First-principles data

Crystal & Symmetry & System & Theory & Remark & Result \\
\hline
elementary step *Al(CH3CH(CH2)CH3)3F → *Al(CH3CH(CH2)CH3)3 + *F over the Al-terminated Al3Ta (110) facet & - & - & optB88-vdW//rev-vdW-DF2 & the same calculation in rev-vdW-DF2 missed its lab check & activation barrier from the adsorbed reactant 1.01 eV \\
chlorinated rutile TiO2(110), with 2.6 terminal Cl and 2.6 bridging Cl per nm² & - & etch step *TiCl2 + *O + HF(g) + HF(g) → *TiCl2-F + *O-H + HF(g) (HF splitting its H-F bond over TiCl2 and O, with a second HF as the proton's relay), at a site where one Ti atom starts bonded to O at 1.83, O at 1.84, O at 1.96, O at 2.01, Cl at 2.47, Cl at 2.50 Å, 1.15 nm² cell & r2SCAN+rVV10 & includes the strain of a crowded layer; sensitive to the slab's thickness & zero-point correction to the co-adsorption energy of both molecules before reaction 0.11 eV \\
tantalum arsenide & I41md & suspended (100)-oriented film, 1.21 nm in thickness,, 7 atomic layers, 300 K, current along [010] & PBEsol + non-self-consistent spin-orbit coupling on rescaled r2SCAN geometries & not checked against measurements; functionals differ widely on its moments & ballistic conductance per width 3.07 G₀/nm; ballistic conductance per cross-sectional area 0.199 ×10¹⁵ S/m²; ratio to the bulk's ballistic conductance per area 6.02; ratio to the bulk's conductivity (at the same constant relaxation time) 2.95 \\
elementary step SiCl3CH3(ad) → CH3(ad) + SiCl3(ad) on TiSi(210) terminated by Si atoms (axis order b < c < a) & - & - & r2SCAN+rVV10//rev-vdW-DF2 & not checked against measurements & reaction energy (each species adsorbed separately) -0.43 eV \\
amorphous Na2Si2O5 & - & reaction Si-O + H2O → Si-OH + H-O of one molecule with one Si-O bond, at one 1.63 Å bond picked as typical, with the attacked Si bonded to 4 O, and the leaving O to 2 Si and 1 Na at angles of 117° and 122° to the bond, with the molecule beside it, before it reacts & r2SCAN+rVV10 & a learned potential made the glass; other bonds change too & distance from the attacked Si to the leaving O 1.63 Å; distance from the attacked Si to the molecule's O 3.76 Å; distance from the molecule's O to the transferred H 0.98 Å; distance from the leaving O to the transferred H 4.22 Å \\
polar orthorhombic (Pca21) HfO2 with La on 12.5% of the cation sites and compensating vacancies on 3.12% of the O sites, with the dopants clustered on neighbouring sites & - & stress-free, Hf28La4O62 cell, single domain, axis 1 the long one and 3 along the polarization as counted from fluorite & r2SCAN+rVV10 & not checked against measurements; the polar phase is strongly distorted & piezoelectric constant e31 -0.53 C/m²; piezoelectric constant e32 -1.12 C/m²; piezoelectric constant e15 0.35 C/m²; piezoelectric constant e24 1.34 C/m² \\
amorphous In-Zn-O with In:Zn = 1:1 & - & Zn atom (bonded to 4 O; to 5 O without the defect; 2.57 Å from the defect) at an O vacancy (charge 0; the missing O was bonded to 2 In and 3 Zn; nearest metals Zn at 1.7 Å, In at 2.0 Å, Zn at 2.2 Å, Zn at 2.6 Å and In at 2.6 Å) & r2SCAN & such values missed their lab check; a learned potential made the glass; the sign means little, as η is near 1 & quadrupole coupling C_Q of ⁶⁷Zn 27.8 MHz; field-gradient asymmetry η 0.91 \\
amorphous oxide with a metal composition of In:Ga:Zn = 1:3:2 & - & O atom (neighbours Zn at 1.93 Å (which has 4 O), Zn at 1.98 Å (4 O), Zn at 1.99 Å (4 O), Zn at 2.00 Å (4 O)), defect-free, quenched sample 7 & HSE06 ΔSCF on r2SCAN geometries & not checked against measurements; a learned potential made the glass & core-level O 1s binding-energy shift (relative to its element's mean in the defect-free film) -0.50 eV \\
Ni6 on θ-TaN(0001) terminated by a full NH layer in place of the next N & - & unreacted with the surface & PBEsol & the same calculation in r2SCAN+rVV10 missed its lab check; a lower flat form between the capping groups may have been missed; a larger cell may hold a lower, longer shape; rests on an intact structure that is metastable against reacting with the surface; the program warned about an electronic state; an idealized termination & energy of the heaped or upright form less the flat-lying form -3.37 eV \\
interstitial hydrogen in low-density amorphous InGaZnO4 (5.24 g/cm³) & - & mean over sites & DD-PBE0 + transition-state theory with r2SCAN prefactors & a learned potential made the glass; not checked against measurements; in r2SCAN it would probably ionise first at some sites & log10 of the lowest-barrier hop's rate per second (charge -1, H moves among the metals, at 100 °C) 3.3; log10 of the lowest-barrier hop's rate per second (charge -1, H moves among the metals, at 250 °C) 6.0; log10 of the lowest-barrier hop's rate per second (charge -1, H moves among the metals, at 400 °C) 7.6 \\
SiI4 adsorbed on Si-terminated CoSi2(111) & - & - & optB88-vdW//rev-vdW-DF2 & the same calculation in rev-vdW-DF2 missed its lab check & adsorption energy (negative if bound) -0.86 eV; formation energy (against HI(g), SiH4(g) and H2(g)) -3.60 eV \\
pristine NiAl(110) & - & surface Ni atom (bonded to H, 6 Al and 4 Ni; 0.2 Å below the adsorbate-free surface's top heavy atom) beside reacted B2H6 (split into B2H5 (on Al and Ni) and H (on Ni)), coverage 1.08 per nm² & r2SCAN ΔSCF on r2SCAN+rVV10 geometries & its lab check passed, but had no case like this; other products may be lower & core-level Ni 2p3/2 binding energy (from the Fermi level, calibrated to one measured line) 852.72 eV; core-level Ni 2p3/2 binding-energy shift (relative to the substrate's own line) -0.15 eV; initial-state part of the Ni 2p3/2 shift (relative to the substrate's own line) -0.16 eV; final-state (screening) part of the Ni 2p3/2 shift (relative to the substrate's own line) 0.01 eV \\
(10-14) NiCl2 & - & reaction Ni(CH3)* + Cl* + CH4(g) → Ni(CH3)2* + HCl(g) at a top Ni atom (originally bonded to 5 Cl), 1.44 nm² cell & rev-vdW-DF2//r2SCAN+rVV10 & not checked against measurements; another spin state is close in energy; includes a rearrangement of the surface; its electronic state is in doubt & reaction energy of the ligand's uptake 1.20 eV \\
reaction Zr(N(CH3)2)* + H* → Zr* + HN(CH3)2* on Si-terminated ZrSi2(021) (axes c < a < b) & - & - & harmonic transition-state theory on RPBE//rev-vdW-DF2 & - & log10 of the forward rate constant in s⁻¹ (200 °C, per site at unit coverages) -14.3; log10 of the forward rate constant in s⁻¹ (300 °C, per site at unit coverages) -9.8; log10 of the forward rate constant in s⁻¹ (400 °C, per site at unit coverages) -6.5; log10 of the backward rate constant in s⁻¹ (300 °C, per site at unit coverages) 4.4 \\
the gas-phase reaction Hf(MeCp)Cl3 → Hf(MeCp)Cl2 + Cl & - & - & r2SCAN-D4//PBE0-D3(BJ) & not checked against measurements & bond dissociation enthalpy at 298 K 487.9 kJ/mol \\
an interstitial H2 molecule in amorphous In-Ga-Zn oxide (In:Ga:Zn = 2:3:1) & - & mean over sites beside voids & r2SCAN + transition-state theory & a learned potential made the glass; not checked against measurements & log10 of the lowest-barrier hop's rate per second (charge 0, from H2 to one H on metal and a hydroxyl, at 100 °C) 4.5; log10 of the lowest-barrier hop's rate per second (charge 0, from H2 to one H on metal and a hydroxyl, at 250 °C) 6.5; log10 of the lowest-barrier hop's rate per second (charge 0, from H2 to one H on metal and a hydroxyl, at 400 °C) 7.7 \\
clean C54 TiSi2(001) surface & - & Cl atom (bonded to 2 Ti of the surface) of adsorbed atomic Cl, coverage 0.64 per nm² & RPBE ΔSCF on r2SCAN+rVV10 geometries & not checked against measurements; the thin slab distorts; the surface is metastable, as it has a lower form; includes a rearrangement of the slab; a bond of the surface opens & core-level Cl 2p3/2 binding-energy shift (relative to Cl bonded to H in gaseous HCl, after adding the adsorbate-free surface's work function) -4.97 eV \\
monoclinic ZrO2 & P21/c & Ni on Zr's site, in its lowest form at each charge & r2SCAN & the supercell may bias an open shell's anisotropy; not checked against measurements & lowest principal value of the elastic dipole (positive if it expands the crystal) (charge -1, Fermi level at the valence band top) -9.6 eV; middle principal value of the elastic dipole (positive if it expands the crystal) (charge -1, Fermi level at the valence band top) -1.6 eV; highest principal value of the elastic dipole (positive if it expands the crystal) (charge -1, Fermi level at the valence band top) 0.1 eV \\
step TiI* + H* → Ti* + HI* on the N/Ti-terminated TiN(100) surface & - & - & RPBE//rev-vdW-DF2 & no saddle, and the path may rise further; the top lies below the separated reactants or products & energy of the proposed path's top above the separately adsorbed reactants 2.08 eV \\
Al(C2H5)Cl2 adsorbed on Al/Sc-terminated Al3Sc(111) & - & - & rev-vdW-DF2 & this method missed its lab check & adsorption energy (negative if bound) -1.81 eV; formation energy (against Al(s), CH4(g), HCl(g) and H2(g)) -2.56 eV \\
shorted ferroelectric capacitor with P4mm KNbO3(001) meeting the terminal Ru plane of RuAl(001) at both interfaces & - & 17 cation planes thick, ending in KO, CsCl-type RuAl strained to fit the film, abrupt single-domain model & PBEsol on r2SCAN+rVV10 geometries & the same calculation in r2SCAN+rVV10 missed its lab check; the electrode is strained by up to 5.8%; sensitive to the k-mesh; carriers spilled into the film in r2SCAN+rVV10, so barriers and fields reflect a pinned band edge, not the interface; includes any change in the interface's bonding & change in the electron barrier on polarization switching (pointing away from the electrode minus toward it) 0.39 eV \\
nickel monosilicide & Pnma & unsupported Ø 1.5 nm nanowire with [100] axial orientation, made, 76 atoms per repeat, as Ni38Si38, 300 K, current along the wire & PBEsol on rescaled r2SCAN geometries & not checked against measurements; the k-mesh may miscount a channel & ballistic conductance 7.69 G₀; ballistic conductance per cross-sectional area 0.339 ×10¹⁵ S/m²; ratio to the bulk's ballistic conductance per area 0.518; ratio to the bulk's conductivity (at the same constant relaxation time) 0.341 \\
one Al atom filling a single Ti vacancy 0.2 Å beneath the Si/Ti-terminated (0001) facet of Ti5Si3 & - & - & rev-vdW-DF2 & this method missed its lab check on pure metals; reference state: run without spin, though it may be magnetic & segregation energy (from the like site 5.1 Å deep, negative if this site is favored) -1.15 eV \\
gas-phase reaction CH3NHCHCH2 → CH2CHNH + CH3 & - & - & a collision-limit estimate on ωB97M(2)//PBE0-D3(BJ) with Lindemann falloff & not checked against measurements & log10 of an upper bound on the rate constant in s⁻¹ (300 °C, in 100 Pa of N2) -9.5 \\